Relaxed structures from a DFT study of these cases:
- C on Ga's site with added H near the interface of Al2O3 on GaN(0001)
- C on Ga's site near the interface of Al2O3 on GaN(0001)

They can include metastable forms and reference structures, such as a clean host or a free molecule. Learned potentials proposed many of the starting structures, and made any amorphous part.

A periodic cell (Al52CGa74H5N75O79, charge +3, net moment 1 μB), relaxed in r2SCAN:
286
Lattice="11.4785 0 0 -0.4415 11.47 0 -0.3313 -0.3754 23.6772" pbc="T T T"
N 0.803 10.115 0.038
N 8.735 2.471 0.121
N 2.525 4.032 0.086
N 10.95 4.809 0.148
N 7.861 5.518 0.082
N 6.537 0.183 0.244
N 0.338 1.713 0.181
N 4.739 6.288 0.206
N 6.973 8.567 0.185
N 3.906 9.371 0.205
N 1.684 7.081 0.265
N 10.047 7.847 0.318
N 9.151 10.899 0.301
Ga 5.163 1.503 0.66
Ga 2.162 2.218 0.681
Ga 7.352 3.752 0.67
Ga 2.559 10.654 0.718
Ga 8.297 0.746 0.846
Ga 10.47 3.022 0.752
Ga 4.311 4.483 0.751
Ga 1.226 5.264 0.797
Ga 9.575 6.024 0.813
Ga 6.549 6.766 0.783
Ga 3.469 7.591 0.839
Ga 0.35 8.388 0.792
Ga 5.672 9.84 0.826
Ga 10.965 11.365 0.766
Ga 8.693 9.096 0.901
N 5.198 1.463 2.67
N 2.113 2.232 2.672
N 10.498 2.981 2.717
N 7.403 3.747 2.692
N 4.306 4.512 2.731
N 0.37 8.391 2.749
N 2.568 10.657 2.694
N 10.951 11.408 2.72
N 8.292 0.699 2.787
N 1.224 5.308 2.778
N 9.625 6.05 2.812
N 6.511 6.807 2.762
N 3.388 7.58 2.82
N 5.661 9.86 2.781
N 8.761 9.085 2.867
Ga 3.445 0.971 3.318
Ga 0.359 1.72 3.334
Ga 5.643 3.235 3.321
Ga 2.551 4.001 3.344
Ga 7.825 5.518 3.338
Ga 0.816 10.168 3.321
Ga 6.51 0.199 3.358
Ga 8.724 2.494 3.36
Ga 10.946 4.739 3.356
Ga 4.738 6.292 3.364
Ga 1.605 7.096 3.401
Ga 10.135 7.831 3.366
Ga 6.97 8.577 3.408
Ga 3.874 9.382 3.359
Ga 9.191 10.906 3.382
N 0.864 10.373 5.241
N 6.52 0.181 5.318
N 3.444 0.978 5.294
N 0.352 1.712 5.311
N 8.73 2.469 5.336
N 5.644 3.254 5.3
N 2.532 4.02 5.32
N 10.938 4.714 5.327
N 7.845 5.553 5.317
N 4.684 6.331 5.335
N 3.873 9.361 5.325
N 9.2 10.875 5.347
N 7.036 8.579 5.365
N 1.324 7.204 5.499
N 10.416 7.798 5.482
Ga 9.628 5.991 5.841
Ga 5.207 1.466 5.943
Ga 7.4 3.743 5.947
Ga 4.31 4.515 5.933
Ga 11.368 -0.047 5.989
Ga 8.28 0.677 5.962
Ga 2.108 2.21 5.97
Ga 10.492 2.934 5.98
Ga 1.182 5.18 6.02
Ga 6.498 6.814 5.951
Ga 3.373 7.627 5.988
Ga 8.804 9.114 6.001
Ga 5.665 9.869 5.957
Ga 2.611 10.67 5.966
C 0.194 7.737 6.159
N 0.239 8.002 7.518
H 9.126 4.964 7.64
N -0.089 -0.126 7.933
N 8.295 0.651 7.916
N 5.18 1.439 7.89
N 2.093 2.175 7.931
N 10.517 2.926 7.947
N 7.427 3.752 7.915
N 4.318 4.5 7.875
N 9.597 5.857 7.852
N 6.491 6.827 7.898
N 3.395 7.578 7.904
N 8.752 9.055 7.923
N 5.625 9.876 7.9
N 2.539 10.61 7.903
N 1.238 5.204 7.96
Ga 5.627 3.211 8.518
Ga 4.719 6.291 8.507
Ga 1.682 7 8.537
Ga 10.011 7.763 8.544
Ga 6.944 8.619 8.54
Ga 6.51 0.193 8.571
Ga 3.437 0.933 8.593
Ga 0.352 1.653 8.649
Ga 8.735 2.423 8.577
Ga 2.603 3.933 8.568
Ga 3.871 9.359 8.559
Ga 0.825 10.193 8.606
Ga 9.18 10.866 8.601
Ga 10.999 4.66 8.658
Ga 7.614 5.526 8.693
N 5.631 3.237 10.434
N 4.764 6.306 10.417
N 6.485 0.239 10.506
N 3.394 0.901 10.531
N 8.743 2.429 10.499
N 2.604 3.954 10.509
N 1.675 7.017 10.494
N 10.07 7.71 10.457
N 6.974 8.652 10.456
N 3.85 9.361 10.475
N 0.785 9.97 10.515
N 9.211 10.859 10.522
N 0.344 1.604 10.624
N 10.881 4.717 10.58
N 7.786 5.524 10.577
Ga 1.24 5.2 11.028
Ga 7.386 3.679 11.088
Ga 4.379 4.537 11.098
Ga 6.472 6.873 11.132
Ga 3.475 7.581 11.091
Ga 8.761 9.084 11.09
Ga 5.622 9.922 11.097
Ga 8.272 0.642 11.208
Ga 5.141 1.501 11.187
Ga 2.124 2.187 11.219
Ga 10.476 2.892 11.19
Ga 0.327 8.201 11.246
Ga 2.538 10.586 11.214
Ga 9.535 5.995 11.304
Ga -0.524 11.243 11.309
H 8.322 0.552 12.735
O 1.124 5.032 12.841
O 4.763 1.935 12.948
O 7.319 3.332 12.886
O 4.806 4.783 12.917
O 6.575 7.407 12.863
O 3.879 7.515 12.879
O 9.095 8.92 12.891
O 5.297 10.034 12.889
O 1.836 2.444 13.031
O 10.406 3.004 13.096
O 9.042 6.123 13.128
O 0.228 7.821 13.113
O -0.237 10.677 13.071
O 2.529 10.808 13.066
Al 8.141 7.671 13.697
Al 5.608 3.293 13.773
Al 0.529 3.594 13.815
Al 5.281 8.433 13.839
Al 8.731 2.906 13.922
Al 4.058 6.079 13.917
Al 0.865 6.382 13.954
Al 4.12 10.961 13.981
Al 10.567 9.181 14.089
Al 1.13 11.091 14.32
Al 2.874 2.365 14.498
O 8.68 1.328 14.753
O -0.253 5.228 14.838
O 2.46 6.19 14.75
Al 9.367 5.743 14.931
O 6.967 8.655 14.856
O 5.578 0.495 15.021
O 4.137 3.577 14.985
O 4.24 9.463 14.986
O 5.082 6.894 15.068
O 9.649 7.635 15.085
O 0.454 0.743 15.213
O 3.115 0.685 15.154
O 6.684 2.986 15.229
O 8.987 4.038 15.191
O 0.696 9.55 15.207
O 9.442 10.257 15.196
O 1.403 3.11 15.341
Al 10.171 0.511 15.395
Al 7.061 1.185 15.614
O 7.542 5.974 15.639
Al 7.965 9.666 15.949
Al 6.507 7.346 16.138
Al 7.464 4.25 16.287
Al 4.548 0.855 16.519
Al 2.471 6.527 16.49
O 7.287 11.121 16.586
Al 0.655 2.016 16.652
Al 4.33 3.969 16.717
Al -0.109 5.15 16.654
Al 4.094 9.198 16.681
O 10.347 1.534 16.822
O 0.755 6.658 16.794
O 2.643 8.232 16.852
Al 0.962 8.98 16.873
O 9.757 5.85 16.956
Al 9.604 7.628 17.042
O 7.965 8.291 17.082
O 6.176 1.469 17.225
O 3.816 2.368 17.267
O 5.911 4.549 17.344
O 3.198 5.212 17.406
O 5.346 8.085 17.362
O 10.737 8.928 17.431
O 0.107 3.643 17.512
O 4.004 10.784 17.487
O 8.505 3.853 17.775
Al 9.528 2.472 18.04
Al 7.151 0.381 18.105
O 1.541 1.42 18.132
O 1.539 9.831 18.454
Al 9.058 5.38 18.711
O 8.502 1.199 18.779
Al 3.276 2.321 18.954
O 9.683 7.224 19.007
Al 5.076 7.696 19.072
Al 10.282 9.351 19.108
Al 1.547 -0.028 19.185
Al 5.883 4.653 19.169
O 5.919 10.81 19.28
O -0.622 11.059 19.294
Al 0.317 3.504 19.388
O 2.147 3.69 19.4
Al 2.923 5.342 19.383
O 4.642 6.026 19.411
O 1.648 6.655 19.436
O 8.694 10.142 19.4
Al 4.109 10.668 19.387
O 10.567 2.235 19.487
O 10.698 4.98 19.474
O 3.75 8.829 19.453
O 3.401 0.611 19.618
Al 9.878 0.533 19.701
O 4.808 3.288 19.663
O 7.519 5.217 19.712
Al 1.94 8.459 19.65
Al -0.214 6.691 19.841
Al 7.121 9.695 19.886
O 6.499 8.104 19.96
O 0.098 8.527 20.091
O 1.584 -0.277 21.134
O 0.525 3.639 21.331
O 3.034 5.178 21.321
O 9.336 0.654 21.435
O 6.724 2.098 21.36
O 3.983 10.635 21.352
Al 5.232 2.96 21.532
O 2.033 8.646 21.482
O 3.412 2.308 21.571
O 8.952 3.877 21.604
O 5.795 4.788 21.572
Al 7.59 5.144 21.639
O 10.782 6.341 21.585
Al 3.167 0.476 21.66
O 7.237 9.768 21.662
Al 2.234 3.665 21.848
O 8.017 6.926 21.753
O 4.835 7.653 21.776
O 10.028 9.276 21.78
Al 0.474 9.603 21.754
Al 8.341 2.148 21.902
Al 10.6 4.539 21.92
Al 6.63 8.08 21.9
Al 4.472 5.913 22.009
Al 3.661 9.009 22.009
Al 8.762 10.492 22.146
Al 9.621 7.544 22.157
H -0.012 1.325 22.836
H 6.241 -0.228 22.899
H 1.37 6.726 22.921
N 3.095 0.536 23.652
N 5.261 2.885 23.673

A periodic cell (Al52CGa74H5N75O79, charge +3, net moment 1 μB), relaxed in r2SCAN:
286
Lattice="11.4785 0 0 -0.4415 11.47 0 -0.3313 -0.3754 23.6772" pbc="T T T"
N 0.807 10.113 0.038
N 8.744 2.469 0.123
N 2.529 4.03 0.087
N 10.956 4.807 0.15
N 7.868 5.514 0.077
N 6.546 0.181 0.24
N 0.341 1.712 0.18
N 4.748 6.287 0.2
N 6.982 8.563 0.183
N 3.914 9.369 0.201
N 1.687 7.079 0.27
N 10.053 7.843 0.313
N 9.157 10.893 0.301
Ga 5.17 1.499 0.654
Ga 2.167 2.212 0.673
Ga 7.361 3.751 0.67
Ga 4.322 4.481 0.741
Ga 2.564 10.65 0.715
Ga 8.305 0.742 0.846
Ga 10.477 3.023 0.757
Ga 1.229 5.262 0.803
Ga 9.58 6.023 0.815
Ga 6.558 6.763 0.783
Ga 3.478 7.589 0.831
Ga 0.349 8.387 0.796
Ga 5.681 9.836 0.822
Ga 10.971 11.364 0.766
Ga 8.702 9.09 0.905
N 5.206 1.46 2.662
N 2.119 2.224 2.663
N 10.507 2.987 2.725
N 7.416 3.747 2.691
N 4.323 4.51 2.716
N 2.575 10.653 2.691
N 10.959 11.411 2.721
N 8.302 0.695 2.787
N 1.229 5.306 2.79
N 9.632 6.05 2.809
N 6.525 6.802 2.762
N 3.401 7.579 2.81
N 0.368 8.392 2.752
N 5.673 9.856 2.776
N 8.775 9.078 2.87
Ga 3.453 0.967 3.312
Ga 0.365 1.722 3.336
Ga 5.657 3.231 3.314
Ga 2.571 3.991 3.316
Ga 0.821 10.168 3.322
Ga 6.517 0.195 3.352
Ga 8.733 2.49 3.359
Ga 10.94 4.747 3.373
Ga 7.841 5.516 3.353
Ga 4.75 6.29 3.354
Ga 1.618 7.107 3.385
Ga 10.142 7.817 3.397
Ga 6.984 8.574 3.408
Ga 3.886 9.381 3.352
Ga 9.201 10.898 3.382
N 0.871 10.38 5.241
N 6.527 0.177 5.311
N 3.45 0.977 5.289
N 0.356 1.722 5.318
N 8.745 2.462 5.335
N 5.661 3.244 5.289
N 2.566 4.006 5.282
N 7.855 5.542 5.326
N 4.693 6.33 5.324
N 3.886 9.364 5.317
N 9.213 10.867 5.346
N 10.949 4.728 5.36
N 7.053 8.578 5.364
N 1.345 7.223 5.485
N 10.431 7.781 5.506
Ga 8.289 0.665 5.947
Ga 5.215 1.462 5.938
Ga 4.337 4.51 5.916
Ga 1.237 5.216 5.894
Ga 6.507 6.813 5.946
Ga 11.374 -0.04 5.992
Ga 2.117 2.214 5.959
Ga 10.498 2.946 5.982
Ga 7.414 3.732 5.951
Ga 9.608 5.937 5.993
Ga 3.39 7.632 5.978
Ga 8.823 9.105 6.015
Ga 5.678 9.864 5.95
Ga 2.621 10.669 5.96
C 0.207 7.754 6.159
N 0.28 8.055 7.519
N 1.476 5.262 7.831
N -0.084 -0.105 7.938
N 8.284 0.614 7.902
N 5.177 1.431 7.886
N 2.095 2.183 7.926
N 7.426 3.715 7.909
N 4.368 4.494 7.858
N 9.528 5.985 7.929
N 6.502 6.825 7.886
N 3.426 7.583 7.895
N 8.773 9.068 7.935
N 5.634 9.865 7.893
N 2.542 10.605 7.897
N 10.49 2.914 7.96
H 0.586 4.857 8.085
Ga 5.651 3.201 8.516
Ga 4.751 6.288 8.498
Ga 1.709 7.063 8.527
Ga 6.964 8.611 8.531
Ga 6.498 0.173 8.563
Ga 3.435 0.922 8.586
Ga 8.675 2.357 8.563
Ga 2.69 3.904 8.56
Ga 7.715 5.526 8.581
Ga 10.023 7.747 8.562
Ga 3.883 9.36 8.551
Ga 0.816 10.169 8.578
Ga 9.188 10.858 8.603
Ga 0.359 1.667 8.667
Ga 10.349 4.575 8.837
N 5.621 3.233 10.433
N 4.76 6.303 10.409
N 6.976 8.653 10.45
N 6.478 0.232 10.499
N 3.389 0.902 10.526
N 8.733 2.427 10.491
N 2.592 3.956 10.492
N 7.792 5.523 10.531
N 1.659 7.012 10.475
N 10.071 7.731 10.494
N 3.845 9.356 10.469
N 0.786 9.969 10.501
N 9.208 10.868 10.527
N 0.342 1.605 10.637
N 10.816 4.704 10.637
Ga 1.211 5.194 10.989
Ga 7.378 3.698 11.073
Ga 4.376 4.54 11.093
Ga 6.48 6.866 11.103
Ga 3.472 7.574 11.081
Ga 8.758 9.092 11.098
Ga 5.619 9.913 11.091
Ga 8.258 0.636 11.209
Ga 5.139 1.497 11.181
Ga 2.126 2.188 11.222
Ga 10.458 2.844 11.242
Ga 2.534 10.585 11.204
Ga 9.492 6.039 11.347
Ga 0.323 8.209 11.252
Ga -0.521 11.231 11.303
H 8.304 0.564 12.736
O 1.089 5.032 12.808
O 6.561 7.406 12.845
O 4.767 1.92 12.944
O 7.314 3.342 12.875
O 4.789 4.773 12.914
O 3.861 7.511 12.872
O 9.078 8.925 12.904
O 5.29 10.032 12.883
O 1.838 2.459 13.03
O 10.393 2.984 13.125
O 0.225 7.82 13.118
O -0.242 10.667 13.067
O 2.523 10.809 13.058
O 9.009 6.127 13.154
Al 8.116 7.677 13.699
Al 5.604 3.285 13.766
Al 0.521 3.599 13.819
Al 5.268 8.429 13.829
Al 8.7 2.907 13.941
Al 4.05 6.076 13.909
Al 0.858 6.374 13.941
Al 4.114 10.963 13.974
Al 10.557 9.175 14.095
Al 1.125 11.086 14.315
Al 2.867 2.363 14.503
O 2.45 6.171 14.74
O 8.672 1.32 14.755
O -0.257 5.222 14.832
Al 9.355 5.75 14.949
O 6.956 8.65 14.856
O 5.572 0.49 15.022
O 4.142 3.563 14.987
O 4.231 9.462 14.979
O 5.073 6.891 15.06
O 9.646 7.637 15.094
O 0.451 0.743 15.204
O 3.109 0.682 15.151
O 6.697 2.979 15.215
O 8.984 4.041 15.202
O 0.691 9.552 15.208
O 9.438 10.256 15.202
O 1.4 3.112 15.343
Al 10.169 0.51 15.391
Al 7.057 1.174 15.615
O 7.531 5.97 15.651
Al 7.96 9.662 15.951
Al 6.497 7.343 16.139
Al 7.459 4.244 16.294
Al 4.544 0.851 16.518
Al 2.465 6.52 16.482
O 7.277 11.114 16.588
Al 0.652 2.01 16.651
Al 4.327 3.963 16.718
Al -0.113 5.141 16.651
Al 4.087 9.195 16.675
O 10.345 1.527 16.821
O 0.753 6.644 16.795
O 2.636 8.227 16.843
Al 0.96 8.983 16.873
O 9.754 5.848 16.954
Al 9.601 7.628 17.048
O 7.959 8.288 17.083
O 6.173 1.469 17.223
O 3.812 2.362 17.269
O 5.909 4.536 17.345
O 3.199 5.21 17.401
O 5.337 8.081 17.359
O 10.738 8.926 17.434
O 0.098 3.634 17.51
O 4.001 10.78 17.484
O 8.504 3.849 17.778
Al 9.531 2.47 18.039
Al 7.148 0.382 18.106
O 1.537 1.414 18.129
O 1.541 9.829 18.453
Al 9.059 5.377 18.712
O 8.503 1.197 18.776
Al 3.28 2.319 18.958
O 9.683 7.221 19.006
Al 5.076 7.693 19.071
Al 10.283 9.349 19.111
Al 1.548 -0.03 19.185
Al 5.884 4.648 19.173
O 5.918 10.809 19.279
O -0.621 11.056 19.297
Al 0.318 3.5 19.387
O 2.148 3.688 19.394
Al 2.923 5.34 19.38
O 4.644 6.022 19.408
O 1.651 6.653 19.434
O 8.694 10.14 19.397
Al 4.108 10.664 19.384
O 10.568 2.231 19.488
O 10.701 4.978 19.468
O 3.75 8.826 19.451
O 3.401 0.608 19.616
Al 1.941 8.456 19.65
Al 9.878 0.53 19.7
O 4.811 3.282 19.663
O 7.521 5.214 19.712
Al -0.211 6.687 19.838
Al 7.121 9.694 19.884
O 6.5 8.102 19.955
O 0.1 8.523 20.09
O 1.586 -0.281 21.133
O 0.529 3.637 21.33
O 3.037 5.175 21.318
O 3.985 10.632 21.347
O 9.339 0.649 21.435
O 6.731 2.095 21.358
Al 5.238 2.955 21.533
O 2.036 8.643 21.481
O 3.413 2.306 21.569
O 8.958 3.874 21.603
O 5.799 4.784 21.566
Al 7.595 5.141 21.64
O 10.786 6.336 21.582
Al 3.169 0.473 21.658
O 8.021 6.924 21.748
O 7.24 9.766 21.66
Al 2.237 3.664 21.849
O 4.84 7.651 21.771
O 10.032 9.273 21.776
Al 0.477 9.6 21.755
Al 8.347 2.146 21.903
Al 10.605 4.537 21.923
Al 6.636 8.077 21.898
Al 4.477 5.911 22.003
Al 3.665 9.007 22.006
Al 8.765 10.488 22.147
Al 9.625 7.54 22.154
H -0.016 1.325 22.835
H 6.252 -0.231 22.895
H 1.368 6.721 22.925
N 3.101 0.532 23.648
N 5.27 2.88 23.666

A periodic cell (Al52CGa74H5N75O79, charge +2), relaxed in r2SCAN:
286
Lattice="11.4785 0 0 -0.4415 11.47 0 -0.3313 -0.3754 23.6772" pbc="T T T"
N 8.737 2.459 0.117
N 2.522 4.013 0.087
N 10.951 4.791 0.135
N 7.861 5.501 0.064
N 0.799 10.094 0.068
N 6.536 0.173 0.237
N 0.336 1.688 0.201
N 4.742 6.269 0.188
N 6.968 8.553 0.171
N 3.902 9.364 0.206
N 1.677 7.07 0.309
N 10.052 7.833 0.332
N 9.155 10.889 0.302
Ga 5.159 1.49 0.669
Ga 2.161 2.2 0.697
Ga 7.349 3.738 0.673
Ga 2.557 10.637 0.74
Ga 8.293 0.737 0.847
Ga 10.469 3.009 0.762
Ga 4.311 4.467 0.753
Ga 1.219 5.232 0.807
Ga 9.57 5.993 0.809
Ga 6.552 6.748 0.778
Ga 3.49 7.576 0.833
Ga 0.338 8.374 0.772
Ga 5.673 9.831 0.824
Ga 10.96 11.347 0.796
Ga 8.679 9.089 0.896
N 5.185 1.442 2.671
N 2.109 2.201 2.68
N 10.498 2.967 2.723
N 7.394 3.726 2.685
N 4.301 4.49 2.724
N 6.525 6.787 2.747
N 2.55 10.625 2.733
N 8.287 0.687 2.778
N 1.222 5.257 2.773
N 9.607 6.005 2.785
N 3.427 7.562 2.791
N 0.346 8.309 2.84
N 8.73 9.082 2.84
N 5.652 9.853 2.768
N 10.951 11.375 2.761
Ga 5.638 3.215 3.337
Ga 6.506 0.188 3.37
Ga 3.443 0.956 3.35
Ga 0.351 1.714 3.366
Ga 8.719 2.481 3.373
Ga 2.555 3.965 3.371
Ga 10.933 4.727 3.399
Ga 7.821 5.486 3.371
Ga 4.766 6.263 3.37
Ga 1.72 6.978 3.422
Ga 9.981 7.762 3.416
Ga 6.946 8.564 3.415
Ga 3.887 9.359 3.384
Ga 0.829 10.229 3.419
Ga 9.165 10.891 3.408
H 0.361 8.43 3.865
N 6.513 0.181 5.315
N 3.378 0.899 5.308
N 0.354 1.622 5.321
N 8.736 2.468 5.326
N 5.631 3.23 5.299
N 2.505 4.029 5.328
N 10.936 4.717 5.341
N 7.877 5.557 5.322
N 4.702 6.315 5.321
N 3.889 9.358 5.322
N 9.18 10.881 5.343
N 1.418 7.268 5.446
N 10.392 7.889 5.443
N 7.031 8.578 5.354
N 0.708 9.772 5.435
Ga 4.301 4.506 5.939
Ga 8.277 0.687 5.972
Ga 5.171 1.437 5.955
Ga 2.088 2.205 5.987
Ga 10.505 2.919 5.992
Ga 7.411 3.747 5.96
Ga 1.166 5.292 6.015
Ga 9.666 6.021 5.99
Ga 6.517 6.804 5.963
Ga 3.385 7.616 5.974
C 0.343 8.295 5.989
Ga 8.814 9.106 5.997
Ga 5.669 9.869 5.969
Ga 2.539 10.565 5.993
Ga 10.932 11.311 6.014
N 0.345 8.305 7.537
N -0.08 -0.108 7.938
N 8.289 0.666 7.912
N 5.168 1.445 7.89
N 2.09 2.199 7.931
N 10.517 2.936 7.938
N 7.412 3.738 7.899
N 4.308 4.509 7.869
N 9.607 6.009 7.908
N 6.533 6.812 7.892
N 3.422 7.578 7.892
N 8.769 9.091 7.917
N 5.638 9.878 7.901
N 2.535 10.62 7.91
N 1.203 5.256 7.951
Ga 5.63 3.23 8.51
Ga 2.571 3.976 8.547
Ga 4.763 6.294 8.493
Ga 1.664 7.059 8.489
Ga 10.075 7.785 8.5
Ga 6.976 8.611 8.521
Ga 3.875 9.364 8.547
Ga 0.788 10.064 8.525
Ga 6.508 0.203 8.564
Ga 3.419 0.933 8.584
Ga 0.349 1.661 8.637
Ga 8.731 2.447 8.553
Ga 10.895 4.729 8.592
Ga 7.832 5.525 8.561
Ga 9.184 10.884 8.589
N 5.629 3.251 10.429
N 4.773 6.319 10.404
N 6.99 8.665 10.44
N 6.485 0.25 10.501
N 3.394 0.921 10.526
N 8.739 2.449 10.481
N 2.596 3.978 10.493
N 10.873 4.737 10.545
N 7.811 5.536 10.511
N 1.677 7.043 10.471
N 10.094 7.758 10.455
N 3.857 9.374 10.467
N 0.792 9.99 10.491
N 9.213 10.887 10.515
N 0.344 1.626 10.615
Ga 1.221 5.226 10.981
Ga 7.391 3.719 11.054
Ga 4.374 4.555 11.072
Ga 6.502 6.869 11.071
Ga 3.477 7.587 11.065
Ga 8.782 9.102 11.063
Ga 5.634 9.924 11.07
Ga 8.276 0.666 11.188
Ga 5.141 1.517 11.173
Ga 2.121 2.212 11.197
Ga 10.475 2.92 11.151
Ga 0.338 8.233 11.23
Ga 2.528 10.602 11.181
Ga 9.538 6.026 11.251
Ga -0.507 11.255 11.271
H 8.312 0.593 12.718
O 1.113 5.046 12.811
O 6.569 7.398 12.825
O 4.776 1.934 12.946
O 7.319 3.361 12.869
O 4.782 4.782 12.905
O 3.863 7.512 12.866
O 9.089 8.943 12.884
O 5.316 10.019 12.872
O 1.84 2.462 13.024
O 10.405 3.012 13.075
O 9.036 6.14 13.104
O 0.233 7.846 13.118
O -0.233 10.69 13.055
O 2.542 10.827 13.054
Al 8.132 7.678 13.647
Al 5.609 3.307 13.746
Al 0.525 3.603 13.782
Al 5.278 8.41 13.8
Al 8.735 2.908 13.886
Al 4.037 6.077 13.901
Al 0.855 6.388 13.924
Al 4.142 10.937 13.941
Al 10.572 9.193 14.053
Al 1.134 11.115 14.288
Al 2.865 2.386 14.494
O 8.672 1.337 14.745
O 2.439 6.194 14.748
O -0.272 5.24 14.814
O 6.968 8.638 14.837
Al 9.352 5.744 14.887
O 5.564 0.476 15.009
O 4.129 3.592 14.982
O 5.078 6.882 15.049
O 4.237 9.446 14.962
O 9.657 7.627 15.079
O 3.087 0.717 15.171
O 0.44 0.764 15.178
O 6.667 2.985 15.22
O 8.986 4.033 15.175
O 0.71 9.593 15.207
O 9.446 10.251 15.188
O 1.38 3.134 15.34
Al 10.161 0.507 15.367
Al 7.046 1.183 15.591
O 7.537 5.959 15.635
Al 7.965 9.654 15.926
Al 6.505 7.334 16.111
Al 7.469 4.237 16.276
Al 4.527 0.845 16.493
Al 2.441 6.505 16.493
Al 0.642 1.995 16.627
Al -0.141 5.101 16.624
O 7.277 11.106 16.564
Al 4.34 3.966 16.709
Al 4.082 9.177 16.652
O 10.343 1.479 16.827
O 2.614 8.223 16.846
O 0.751 6.56 16.858
Al 0.976 9.054 16.87
O 9.743 5.838 16.965
Al 9.619 7.62 17
O 7.975 8.286 17.069
O 6.162 1.453 17.209
O 3.818 2.367 17.263
O 5.918 4.538 17.349
O 5.338 8.071 17.347
O 3.218 5.213 17.412
O 10.76 8.91 17.424
O 0.037 3.598 17.51
O 3.988 10.766 17.467
O 8.505 3.833 17.77
Al 9.546 2.46 18.026
Al 7.149 0.371 18.081
O 1.53 1.409 18.119
O 1.551 9.844 18.465
Al 9.06 5.372 18.697
O 8.499 1.185 18.766
Al 3.272 2.314 18.94
O 9.696 7.231 19.017
Al 5.074 7.685 19.057
Al 10.27 9.312 19.1
Al 1.535 -0.026 19.19
Al 5.885 4.641 19.169
O 5.911 10.802 19.263
O -0.627 11.031 19.299
Al 0.308 3.483 19.382
O 2.136 3.681 19.377
Al 2.924 5.329 19.371
O 4.646 6.018 19.424
O 3.748 8.817 19.45
O 8.691 10.123 19.4
Al 4.097 10.659 19.361
O 10.564 2.209 19.495
O 10.692 4.965 19.491
O 1.659 6.648 19.457
O 3.39 0.605 19.614
Al 1.941 8.451 19.649
Al 9.87 0.511 19.689
O 4.802 3.278 19.666
O 7.524 5.21 19.709
Al -0.205 6.679 19.833
Al 7.111 9.692 19.88
O 6.492 8.098 19.956
O 0.105 8.522 20.094
O 1.574 -0.281 21.148
O 0.53 3.617 21.328
O 3.034 5.153 21.317
O 3.978 10.627 21.344
O 9.333 0.638 21.429
O 6.725 2.085 21.357
Al 5.231 2.945 21.531
O 2.031 8.642 21.488
O 3.409 2.29 21.576
O 8.953 3.863 21.598
O 5.799 4.773 21.562
Al 7.592 5.13 21.635
O 10.795 6.334 21.591
Al 3.164 0.463 21.664
Al 0.47 9.592 21.747
O 7.239 9.759 21.657
O 8.021 6.918 21.753
O 4.831 7.645 21.775
O 10.034 9.262 21.793
Al 8.343 2.136 21.897
Al 2.233 3.647 21.854
Al 10.604 4.525 21.903
Al 6.628 8.069 21.892
Al 4.473 5.899 21.99
Al 3.661 9.004 22.008
Al 8.764 10.481 22.146
Al 9.624 7.528 22.158
H 6.236 -0.231 22.892
H -0.017 1.289 22.856
H 1.344 6.722 22.963
N 3.089 0.514 23.663
N 5.259 2.868 23.667
